First-principles data

crystal; system; method; remark; result
SiCl₂F₂* on NiSi(010) (Ni/Si termination, cell with b < a < c); -; optB88-vdW//rev-vdW-DF2; the same calculation in rev-vdW-DF2 missed its lab check; "E_ads (negative if bound) -0.41 eV; E_f (vs. HF(g), SiH₄(g), HCl(g), H₂(g)) -4.70 eV"
bare bixbyite Y2O3(111); ligand transfer O* + CF4 → O-CF3* + F*, which hands F to a top Y atom (originally bonded to 5 O), 1.94 nm² cell; rev-vdW-DF2//r2SCAN+rVV10; "not checked against measurements; the ligand ends on another atom"; reaction energy relative to the separated reactants -3.16 eV
α-Al₂O₃; Mg-Y pair (Mg_Al–Y_Al), charge +2, spin 3/2, about C1 symmetry, nucleus: O with 4 Al at 1.88 to 2.06 Å, 2.43 Å from the atom with the most spin; HSE06; -; "¹⁷O principal hyperfine coupling constant (smallest in magnitude) 1.96 MHz; ¹⁷O HFC principal value A_ii (second largest in magnitude) 2.12 MHz; principal component of A(¹⁷O) with the largest absolute value -30.2 MHz; core spin-polarisation contribution to A_iso(¹⁷O) 8.96 MHz"
Si; Sb-vacancy complex (Sb_Si–V_Si), most stable geometry for each charge state; HSE06; the spin is unsure; "lowest diagonal component of the elastic dipole tensor in its principal axes, for charge state +1 and a Fermi level at the valence band edge (positive if it swells the crystal) -13.5 eV; middle eigenvalue of the elastic dipole tensor, charge state +1, E_F at the valence band maximum (positive for lattice expansion) -4.2 eV; maximum principal elastic dipole, charge +1, E_F − E_VBM = 0 (positive for expansion) 6.3 eV"
α-cristobalite SiO₂(101) slab bearing 4.9 single silanols (≡Si-OH) per square nanometer of surface; band of the symmetric C-H stretch of CH3 bonded to C (2 modes per cell) at the reacting site after the step O-H* + Ru(EtCp)(dmpd) → O-Ru(dmpd)* + EtCpH (dmpd = 2,4-dimethylpentadienyl), supercell cross-section 1.6 nm²; PBEsol; "such values missed their lab check in r2SCAN+rVV10; the product may have lower forms"; harmonic band position averaged over modes with intensities as weights 2945 cm^-1
a-InGaZnO₄ with 6.9 surface OH sites per nm²; "band of the wag of CH2 bonded to C and Zn (mixed with the rock of CH3 bonded to C; one mode per cell) at the reacting site after the step O-H* + ZnEt2 → O-ZnEt* + C2H6, supercell cross-section 1.2 nm²"; r2SCAN+rVV10; "one small patch, and a learned potential made the glass; noisy force constants; the product may have lower forms"; participation of the named motion in the band 51 %
ZnF₂(110) surface; "ligand transfer F* + AlCl(CH3)2 → Cl* + AlF(CH3)2, which hands Cl to a top Zn atom (originally bonded to 5 F; already with 1 Cl in place of as many F), 1.65 nm^2 surface supercell"; ωB97M-V//r2SCAN+rVV10; not checked against measurements; net reaction energy including product desorption, relative to the separated reactants, for the lowest-energy surface form found -0.48 eV
alpha-CaF₂; Co interstitial, at the chemical-potential limit giving the lowest formation energy, Δμ(Co) = 0 eV (elemental reference); r2SCAN with HSE06 band edges; "a lower state may be missing; not checked against measurements"; "formation energy at the VBM for charge state +1 -1.61 eV; formation energy at the VBM for charge state 0 6.30 eV; formation energy at the VBM for charge state -1 14.48 eV; formation energy at the VBM for charge state -2 23.05 eV"